Calculated properties

transition-state theory on optB88-vdW//r²SCAN+rVV10 predicts that (1,3-cyclohexadiene)(p-cymene)ruthenium adsorbed on a full inhibitor layer of aniline (bound by aniline → C6H6N* + ½ H2; 1.9 per nm²) on bare Ru(0001) (1.57 nm² cell, gas at 10 Pa) (remark: not checked against measurements; with estimated vibrations) has a lg θ_eq for molecular adsorption at 250 °C, with no reactions considered of -3.3.
transition-state theory on rev-vdW-DF2//r²SCAN+rVV10 gives tricarbonyl(trimethylenemethane)ruthenium adsorbed on a full inhibitor layer of butanoic acid (bound by nPrCOOH + OH* → C4H7O2* + H2O; 3.4 per nm²) on a-SiO₂ with a surface OH coverage of 4.1 per nm² (surface cell area 1.45 nm², p = 10 Pa) (remark: not checked against measurements; one patch of a glass that a learned potential made; the slab has a lower form; with estimated vibrations) a lg θ_eq for molecular adsorption at 250 °C, with no reactions considered of -8.4.
transition-state theory on rev-vdW-DF2//r²SCAN+rVV10 predicts that MoOCl4 adsorbed on a full inhibitor layer of butanethiol (bound by BuSH → C4H9* + S* + ½ H2; 2.7 per nm²), less one molecule per cell, on bare W(110) surface (surface cell area 1.48 nm², p = 10 Pa) (remark: not checked against measurements; with estimated vibrations) has a lg θ_eq for molecular adsorption at 400 °C, with no reactions considered of 0.0.
transition-state theory on HSE06-D3(BJ)//r²SCAN+rVV10 gives Mo(CO)6 adsorbed on a full inhibitor layer of 1,2,4-triazole (bound by triazole + NH2* → C2H2N3* + NH3; 3.4 per nm²), less one molecule per cell, on amorphous Si3N4 with 4.3 NH2 and 4.3 NH per nm² (1.16 nm² cell, gas at 10 Pa) (remark: not checked against measurements; one patch of a glass that a learned potential made; the slab has a lower form; with estimated vibrations) a lg θ_eq for molecular adsorption at 250 °C, with no reactions considered of -5.8.
transition-state theory on rev-vdW-DF2//r²SCAN+rVV10 gives FC6H4NH2 adsorbed on a-HfO₂ with a surface OH coverage of 6.7 per nm² (surface cell area 1.19 nm², p = 10 Pa) (remark: not checked against measurements; one patch of a glass that a learned potential made) a lg θ_eq for molecular adsorption at 250 °C, with no reactions considered of -3.8.
transition-state theory on r²SCAN+rVV10 gives Mo(CO)6 adsorbed on a full inhibitor layer of benzotriazole (bound by benzotriazole + OH* → C6H4N3* + H2O; 3.6 per nm²), less one molecule per cell, on a-Al₂O₃ with a surface OH coverage of 7.2 per nm² (surface cell area 1.11 nm², p = 10 Pa) (remark: not checked against measurements; one patch of a glass that a learned potential made; the slab has a lower form; with estimated vibrations) a lg θ_eq for molecular adsorption at 250 °C, with no reactions considered of -6.4.
transition-state theory on optB88-vdW//r²SCAN+rVV10 predicts that pivalic acid adsorbed on bare Mo(110) surface (surface cell area 1.12 nm², p = 10 Pa) (remark: not checked against measurements) has a lg θ_eq for molecular adsorption at 250 °C, with no reactions considered of 0.0.
transition-state theory on optB88-vdW//r²SCAN+rVV10 gives HfCl4 adsorbed on a full inhibitor layer of butanethiol (bound by BuSH → C4H9S* + ½ H2; 6.1 per nm²), less one molecule per cell, on bare Cu(111) surface (surface cell area 1.48 nm², p = 10 Pa) (remark: not checked against measurements; with estimated vibrations) a lg θ_eq for molecular adsorption at 250 °C, with no reactions considered of -6.8.
transition-state theory on r²SCAN+rVV10 gives MoCl5 adsorbed on a full inhibitor layer of hexafluoroacetylacetone (enol) (bound by Hhfac → C5HO2F6* + ½ H2; 2.8 per nm²) on clean TiN (100) facet (surface cell area 1.78 nm², p = 10 Pa) (remark: not checked against measurements; the adsorbed precursor is ionized, so this holds only at about one per cell; with estimated vibrations) a lg θ_eq for molecular adsorption at 400 °C, with no reactions considered of -7.6.